[PET-MAD-S 1.6+D3(BJ) (machine-learned potential)] Br2HY [P6_3/mmc], biaxial ε∥ = -2.4%, (0001) plane: cell volume per atom = 21 A^3/atom